Computed values

Compound, System, Method, Remark, "Ga 1s binding energy shift in the initial-state approximation, relative to the Ga mean in the pristine film [eV]", Initial-state Ga 1s core-level binding energy shift relative to the same atom in the defect-free structure [eV]
a-InGaZnO4 at a low density of 5.53 g/cm³, "Ga atom (bonded to 5 O; 3.77 Å from the defect) at interstitial H (charge -1; as H on metal; nearest metals In at 1.9 Å, In at 2.0 Å, Zn at 2.2 Å, Ga at 3.2 Å and Zn at 3.3 Å)", r2SCAN meta-GGA, "not checked against measurements; a learned potential made the glass; usually not the lowest form at this charge; without the cell's charged background, about 0.2 eV higher per unit of positive charge; with the core hole its sign may differ", 0.32, -0.11